Computed values

r2SCAN+U predicts that BaMnC2O6 (R-3) has a modulus of elasticity in shear of 25.8 GPa, a Young's modulus (Y) of 69.2 GPa, a Poisson's ratio of 0.34, a theoretical density of 4.00 g cm⁻³, a modulus of hydrostatic compression of 65.4 GPa and a universal anisotropy index A^U of 3.0.